First-principles data

## gaseous PhCOOH, name: benzoic acid
G0W0@ωB97X-D3(BJ)//ωB97X-D3(BJ) results
negative of the energy of occupied level 13 relative to vacuum, counted from the highest, degenerate levels grouped: 17.0 eV
negative of the energy of occupied level 14 relative to vacuum, counted from the highest, degenerate levels grouped: 17.9 eV
negative of the energy of occupied level 15 relative to vacuum, counted from the highest, degenerate levels grouped: 19.5 eV

## gaseous HfCl3(StBu), name: (tert-butanethiolato)trichlorohafnium
G0W0@ωB97X-D3(BJ)//ωB97X-D3(BJ) results
remark: not checked against measurements
negative of the energy of occupied level 13 relative to vacuum, counted from the highest, degenerate levels grouped: 15.8 eV
negative of the energy of occupied level 14 relative to vacuum, counted from the highest, degenerate levels grouped: 16.0 eV
negative of the energy of occupied level 15 relative to vacuum, counted from the highest, degenerate levels grouped: 18.3 eV
negative of the energy of occupied level 16 relative to vacuum, counted from the highest, degenerate levels grouped: 21.5 eV
negative of the energy of occupied level 17 relative to vacuum, counted from the highest, degenerate levels grouped: 22.9 eV
negative of the energy of occupied level 18 relative to vacuum, counted from the highest, degenerate levels grouped: 24.6 eV

## gaseous MoMe5, name: pentamethylmolybdenum
G0W0@ωB97X-D3(BJ)//ωB97X-D3(BJ) results
remark: not checked against measurements
negative of the energy of occupied level 13 relative to vacuum, counted from the highest, degenerate levels grouped: 22.0 eV

## gaseous Rh(NH2)2, name: diamidorhodium
G0W0@ωB97X-D3(BJ)//ωB97X-D3(BJ) results
remark: not checked against measurements
negative of the energy of occupied level 13 relative to vacuum, counted from the highest, degenerate levels grouped: 16.2 eV
negative of the energy of occupied level 14 relative to vacuum, counted from the highest, degenerate levels grouped: 25.9 eV

## gaseous Si(allyl)(OMe)3, name: (allyl)trimethoxysilane
G0W0@ωB97X-D3(BJ)//ωB97X-D3(BJ) results
negative of the energy of occupied level 13 relative to vacuum, counted from the highest, degenerate levels grouped: 15.7 eV
negative of the energy of occupied level 14 relative to vacuum, counted from the highest, degenerate levels grouped: 16.2 eV
negative of the energy of occupied level 15 relative to vacuum, counted from the highest, degenerate levels grouped: 16.6 eV
negative of the energy of occupied level 16 relative to vacuum, counted from the highest, degenerate levels grouped: 17.9 eV
negative of the energy of occupied level 17 relative to vacuum, counted from the highest, degenerate levels grouped: 18.6 eV

## gaseous Se(OiPr)2, name: diisopropoxoselenium
G0W0@ωB97X-D3(BJ)//ωB97X-D3(BJ) results
negative of the energy of occupied level 13 relative to vacuum, counted from the highest, degenerate levels grouped: 15.7 eV
negative of the energy of occupied level 14 relative to vacuum, counted from the highest, degenerate levels grouped: 17.0 eV
negative of the energy of occupied level 15 relative to vacuum, counted from the highest, degenerate levels grouped: 19.1 eV
negative of the energy of occupied level 16 relative to vacuum, counted from the highest, degenerate levels grouped: 19.4 eV

## gaseous Ru(OMe), name: methoxoruthenium
G0W0@ωB97X-D3(BJ)//ωB97X-D3(BJ) results
remark: not checked against measurements
negative of the energy of occupied level 13 relative to vacuum, counted from the highest, degenerate levels grouped: 14.7 eV
negative of the energy of occupied level 14 relative to vacuum, counted from the highest, degenerate levels grouped: 14.9 eV
negative of the energy of occupied level 15 relative to vacuum, counted from the highest, degenerate levels grouped: 21.1 eV
negative of the energy of occupied level 16 relative to vacuum, counted from the highest, degenerate levels grouped: 29.0 eV

## gaseous Si(OH)(OMe)3, name: hydroxytrimethoxysilane
G0W0@ωB97X-D3(BJ)//ωB97X-D3(BJ) results
negative of the energy of occupied level 13 relative to vacuum, counted from the highest, degenerate levels grouped: 17.4 eV
negative of the energy of occupied level 14 relative to vacuum, counted from the highest, degenerate levels grouped: 18.8 eV

## gaseous GeCl3(Me-amd), name: trichloro(N,N'-dimethylacetamidinato)germane
G0W0@ωB97X-D3(BJ)//ωB97X-D3(BJ) results
negative of the energy of occupied level 13 relative to vacuum, counted from the highest, degenerate levels grouped: 14.6 eV
negative of the energy of occupied level 14 relative to vacuum, counted from the highest, degenerate levels grouped: 15.0 eV
negative of the energy of occupied level 15 relative to vacuum, counted from the highest, degenerate levels grouped: 15.3 eV
negative of the energy of occupied level 16 relative to vacuum, counted from the highest, degenerate levels grouped: 16.4 eV
negative of the energy of occupied level 17 relative to vacuum, counted from the highest, degenerate levels grouped: 17.3 eV
negative of the energy of occupied level 18 relative to vacuum, counted from the highest, degenerate levels grouped: 17.6 eV

## gaseous ZrCl3(NEtMe), name: trichloro(ethylmethylamido)zirconium
G0W0@ωB97X-D3(BJ)//ωB97X-D3(BJ) results
remark: not checked against measurements
negative of the energy of occupied level 13 relative to vacuum, counted from the highest, degenerate levels grouped: 15.6 eV
negative of the energy of occupied level 14 relative to vacuum, counted from the highest, degenerate levels grouped: 16.5 eV
negative of the energy of occupied level 15 relative to vacuum, counted from the highest, degenerate levels grouped: 16.9 eV
negative of the energy of occupied level 16 relative to vacuum, counted from the highest, degenerate levels grouped: 20.0 eV
negative of the energy of occupied level 17 relative to vacuum, counted from the highest, degenerate levels grouped: 22.4 eV
negative of the energy of occupied level 18 relative to vacuum, counted from the highest, degenerate levels grouped: 24.2 eV

## gaseous CrBr2, name: chromium dibromide
G0W0@ωB97X-D3(BJ)//ωB97X-D3(BJ) results
remark: not checked against measurements
negative of the energy of occupied level 13 relative to vacuum, counted from the highest, degenerate levels grouped: 13.3 eV
negative of the energy of occupied level 14 relative to vacuum, counted from the highest, degenerate levels grouped: 23.6 eV

## gaseous GeH(OMe)2, name: hydridodimethoxogermanium
G0W0@ωB97X-D3(BJ)//ωB97X-D3(BJ) results
remark: not checked against measurements
negative of the energy of occupied level 13 relative to vacuum, counted from the highest, degenerate levels grouped: 16.0 eV
negative of the energy of occupied level 14 relative to vacuum, counted from the highest, degenerate levels grouped: 16.1 eV
negative of the energy of occupied level 15 relative to vacuum, counted from the highest, degenerate levels grouped: 17.9 eV
negative of the energy of occupied level 16 relative to vacuum, counted from the highest, degenerate levels grouped: 18.2 eV
negative of the energy of occupied level 17 relative to vacuum, counted from the highest, degenerate levels grouped: 22.3 eV
negative of the energy of occupied level 18 relative to vacuum, counted from the highest, degenerate levels grouped: 30.5 eV

## gaseous IrBr2, name: iridium dibromide
G0W0@ωB97X-D3(BJ)//ωB97X-D3(BJ) results
remark: not checked against measurements
negative of the energy of occupied level 13 relative to vacuum, counted from the highest, degenerate levels grouped: 24.3 eV
negative of the energy of occupied level 14 relative to vacuum, counted from the highest, degenerate levels grouped: 24.8 eV

## gaseous MoCl5(NCO), name: pentachloro(isocyanato)molybdenum
G0W0@ωB97X-D3(BJ)//ωB97X-D3(BJ) results
remark: not checked against measurements
negative of the energy of occupied level 13 relative to vacuum, counted from the highest, degenerate levels grouped: 16.9 eV
negative of the energy of occupied level 14 relative to vacuum, counted from the highest, degenerate levels grouped: 18.0 eV
negative of the energy of occupied level 15 relative to vacuum, counted from the highest, degenerate levels grouped: 18.9 eV
negative of the energy of occupied level 16 relative to vacuum, counted from the highest, degenerate levels grouped: 24.7 eV
negative of the energy of occupied level 17 relative to vacuum, counted from the highest, degenerate levels grouped: 25.1 eV
negative of the energy of occupied level 18 relative to vacuum, counted from the highest, degenerate levels grouped: 25.6 eV

## gaseous GeO(OH), name: hydroxooxogermanium
G0W0@ωB97X-D3(BJ)//ωB97X-D3(BJ) results
remark: not checked against measurements
negative of the energy of occupied level 13 relative to vacuum, counted from the highest, degenerate levels grouped: 29.3 eV
negative of the energy of occupied level 14 relative to vacuum, counted from the highest, degenerate levels grouped: 31.6 eV

## gaseous Nb(NEt2), name: (diethylamido)niobium
G0W0@ωB97X-D3(BJ)//ωB97X-D3(BJ) results
remark: not checked against measurements
negative of the energy of occupied level 13 relative to vacuum, counted from the highest, degenerate levels grouped: 20.5 eV
negative of the energy of occupied level 14 relative to vacuum, counted from the highest, degenerate levels grouped: 22.7 eV
negative of the energy of occupied level 15 relative to vacuum, counted from the highest, degenerate levels grouped: 24.3 eV
negative of the energy of occupied level 16 relative to vacuum, counted from the highest, degenerate levels grouped: 27.1 eV
negative of the energy of occupied level 17 relative to vacuum, counted from the highest, degenerate levels grouped: 37.0 eV
negative of the energy of occupied level 18 relative to vacuum, counted from the highest, degenerate levels grouped: 38.2 eV

## gaseous Ti(NMe2)3(O2CH), name: tris(dimethylamido)(formato)titanium
G0W0@ωB97X-D3(BJ)//ωB97X-D3(BJ) results
remark: not checked against measurements
negative of the energy of occupied level 13 relative to vacuum, counted from the highest, degenerate levels grouped: 15.4 eV
negative of the energy of occupied level 14 relative to vacuum, counted from the highest, degenerate levels grouped: 15.5 eV
negative of the energy of occupied level 15 relative to vacuum, counted from the highest, degenerate levels grouped: 15.8 eV
negative of the energy of occupied level 16 relative to vacuum, counted from the highest, degenerate levels grouped: 15.9 eV
negative of the energy of occupied level 17 relative to vacuum, counted from the highest, degenerate levels grouped: 16.6 eV
negative of the energy of occupied level 18 relative to vacuum, counted from the highest, degenerate levels grouped: 19.7 eV

## gaseous InCl(NMe2), name: chloro(dimethylamido)indium
G0W0@ωB97X-D3(BJ)//ωB97X-D3(BJ) results
remark: not checked against measurements
negative of the energy of occupied level 13 relative to vacuum, counted from the highest, degenerate levels grouped: 16.6 eV
negative of the energy of occupied level 14 relative to vacuum, counted from the highest, degenerate levels grouped: 16.9 eV
negative of the energy of occupied level 15 relative to vacuum, counted from the highest, degenerate levels grouped: 20.3 eV
negative of the energy of occupied level 16 relative to vacuum, counted from the highest, degenerate levels grouped: 20.9 eV
negative of the energy of occupied level 17 relative to vacuum, counted from the highest, degenerate levels grouped: 22.7 eV
negative of the energy of occupied level 18 relative to vacuum, counted from the highest, degenerate levels grouped: 23.7 eV

## gaseous Pt(CO)2(PH3), name: dicarbonyl(phosphine)platinum
G0W0@ωB97X-D3(BJ)//ωB97X-D3(BJ) results
remark: not checked against measurements
negative of the energy of occupied level 13 relative to vacuum, counted from the highest, degenerate levels grouped: 21.8 eV
negative of the energy of occupied level 14 relative to vacuum, counted from the highest, degenerate levels grouped: 34.6 eV

## gaseous NbCl5(OH2), name: aquapentachloroniobium
G0W0@ωB97X-D3(BJ)//ωB97X-D3(BJ) results
remark: not checked against measurements
negative of the energy of occupied level 13 relative to vacuum, counted from the highest, degenerate levels grouped: 17.3 eV
negative of the energy of occupied level 14 relative to vacuum, counted from the highest, degenerate levels grouped: 20.9 eV
negative of the energy of occupied level 15 relative to vacuum, counted from the highest, degenerate levels grouped: 24.6 eV
negative of the energy of occupied level 16 relative to vacuum, counted from the highest, degenerate levels grouped: 25.3 eV
negative of the energy of occupied level 17 relative to vacuum, counted from the highest, degenerate levels grouped: 34.4 eV

## gaseous LaH(NMe2)2, name: bis(dimethylamido)hydridolanthanum
G0W0@ωB97X-D3(BJ)//ωB97X-D3(BJ) results
remark: not checked against measurements
negative of the energy of occupied level 13 relative to vacuum, counted from the highest, degenerate levels grouped: 24.9 eV
negative of the energy of occupied level 14 relative to vacuum, counted from the highest, degenerate levels grouped: 27.0 eV

## gaseous WMe5, name: pentamethyltungsten
G0W0@ωB97X-D3(BJ)//ωB97X-D3(BJ) results
remark: not checked against measurements
negative of the energy of occupied level 13 relative to vacuum, counted from the highest, degenerate levels grouped: 22.1 eV

## gaseous AuMe(C2H4), name: (ethylene)(methyl)gold
G0W0@ωB97X-D3(BJ)//ωB97X-D3(BJ) results
remark: not checked against measurements
negative of the energy of occupied level 13 relative to vacuum, counted from the highest, degenerate levels grouped: 25.6 eV

## gaseous Rh(OMe), name: methoxorhodium
G0W0@ωB97X-D3(BJ)//ωB97X-D3(BJ) results
remark: not checked against measurements
negative of the energy of occupied level 13 relative to vacuum, counted from the highest, degenerate levels grouped: 15.1 eV
negative of the energy of occupied level 14 relative to vacuum, counted from the highest, degenerate levels grouped: 21.3 eV
negative of the energy of occupied level 15 relative to vacuum, counted from the highest, degenerate levels grouped: 29.3 eV

## gaseous Fe(cod), name: (1,5-cyclooctadiene)iron
G0W0@ωB97X-D3(BJ)//ωB97X-D3(BJ) results
remark: not checked against measurements; spin-contaminated
negative of the energy of occupied level 13 relative to vacuum, counted from the highest, degenerate levels grouped: 11.8 eV
negative of the energy of occupied level 14 relative to vacuum, counted from the highest, degenerate levels grouped: 11.8 eV
negative of the energy of occupied level 15 relative to vacuum, counted from the highest, degenerate levels grouped: 12.1 eV
negative of the energy of occupied level 16 relative to vacuum, counted from the highest, degenerate levels grouped: 12.5 eV
negative of the energy of occupied level 17 relative to vacuum, counted from the highest, degenerate levels grouped: 12.5 eV
negative of the energy of occupied level 18 relative to vacuum, counted from the highest, degenerate levels grouped: 13.4 eV

## gaseous Hdmpd, name: 2,4-dimethyl-1,3-pentadiene
G0W0@ωB97X-D3(BJ)//ωB97X-D3(BJ) results
remark: not checked against measurements
negative of the energy of occupied level 13 relative to vacuum, counted from the highest, degenerate levels grouped: 22.0 eV
negative of the energy of occupied level 14 relative to vacuum, counted from the highest, degenerate levels grouped: 22.5 eV
negative of the energy of occupied level 15 relative to vacuum, counted from the highest, degenerate levels grouped: 24.7 eV
negative of the energy of occupied level 16 relative to vacuum, counted from the highest, degenerate levels grouped: 25.8 eV

## gaseous PCl2(NEtMe), name: dichloro(ethylmethylamino)phosphine
G0W0@ωB97X-D3(BJ)//ωB97X-D3(BJ) results
negative of the energy of occupied level 13 relative to vacuum, counted from the highest, degenerate levels grouped: 15.7 eV
negative of the energy of occupied level 14 relative to vacuum, counted from the highest, degenerate levels grouped: 16.6 eV
negative of the energy of occupied level 15 relative to vacuum, counted from the highest, degenerate levels grouped: 18.7 eV

## gaseous CoCp(C2H4)2, name: (cyclopentadienyl)bis(ethylene)cobalt
G0W0@ωB97X-D3(BJ)//ωB97X-D3(BJ) results
remark: not checked against measurements
negative of the energy of occupied level 13 relative to vacuum, counted from the highest, degenerate levels grouped: 13.9 eV
negative of the energy of occupied level 14 relative to vacuum, counted from the highest, degenerate levels grouped: 14.1 eV
negative of the energy of occupied level 15 relative to vacuum, counted from the highest, degenerate levels grouped: 14.3 eV
negative of the energy of occupied level 16 relative to vacuum, counted from the highest, degenerate levels grouped: 15.0 eV
negative of the energy of occupied level 17 relative to vacuum, counted from the highest, degenerate levels grouped: 16.0 eV
negative of the energy of occupied level 18 relative to vacuum, counted from the highest, degenerate levels grouped: 17.6 eV

## gaseous RhCp(chd), name: (1,3-cyclohexadiene)(cyclopentadienyl)rhodium
G0W0@ωB97X-D3(BJ)//ωB97X-D3(BJ) results
remark: not checked against measurements
negative of the energy of occupied level 13 relative to vacuum, counted from the highest, degenerate levels grouped: 14.3 eV
negative of the energy of occupied level 14 relative to vacuum, counted from the highest, degenerate levels grouped: 15.3 eV
negative of the energy of occupied level 15 relative to vacuum, counted from the highest, degenerate levels grouped: 16.3 eV
negative of the energy of occupied level 16 relative to vacuum, counted from the highest, degenerate levels grouped: 16.9 eV
negative of the energy of occupied level 17 relative to vacuum, counted from the highest, degenerate levels grouped: 17.5 eV
negative of the energy of occupied level 18 relative to vacuum, counted from the highest, degenerate levels grouped: 17.8 eV

## gaseous SiH(NsBu2), name: (di-sec-butylamido)hydridosilicon
G0W0@ωB97X-D3(BJ)//ωB97X-D3(BJ) results
negative of the energy of occupied level 13 relative to vacuum, counted from the highest, degenerate levels grouped: 17.0 eV
negative of the energy of occupied level 14 relative to vacuum, counted from the highest, degenerate levels grouped: 18.7 eV
negative of the energy of occupied level 15 relative to vacuum, counted from the highest, degenerate levels grouped: 19.5 eV

## gaseous EtPO3H2, name: ethylphosphonic acid
G0W0@ωB97X-D3(BJ)//ωB97X-D3(BJ) results
negative of the energy of occupied level 13 relative to vacuum, counted from the highest, degenerate levels grouped: 18.7 eV

## gaseous Hf(OMe)4(thf), name: tetramethoxo(tetrahydrofuran)hafnium
G0W0@ωB97X-D3(BJ)//ωB97X-D3(BJ) results
remark: not checked against measurements
negative of the energy of occupied level 13 relative to vacuum, counted from the highest, degenerate levels grouped: 14.8 eV
negative of the energy of occupied level 14 relative to vacuum, counted from the highest, degenerate levels grouped: 15.0 eV
negative of the energy of occupied level 15 relative to vacuum, counted from the highest, degenerate levels grouped: 15.2 eV
negative of the energy of occupied level 16 relative to vacuum, counted from the highest, degenerate levels grouped: 16.0 eV
negative of the energy of occupied level 17 relative to vacuum, counted from the highest, degenerate levels grouped: 17.0 eV
negative of the energy of occupied level 18 relative to vacuum, counted from the highest, degenerate levels grouped: 17.5 eV